Simulation summary

α-cristobalite SiO2(101) with 2.4 OSiMe3 and 2.4 OH per nm², recoil ejection of H from the surface, kick along the outward normal to the H atom, which has 1 H-C bond to the surface and is outermost, 1.63 nm² cell at 0 K | r2SCAN+rVV10 on r2SCAN geometries (remark: not checked against measurements) | unrelaxed binding energy of H (cost of removal as a neutral atom, all atoms fixed): 4.81 eV
MeSO3H adsorbed on bare W(110), intact molecule, surface coverage 0.88 nm^-2 | rev-vdW-DF2 (remark: at best metastable, as a reacted form is lower in r2SCAN+rVV10) | d_min(O_ads-W_surf): 2.17 Å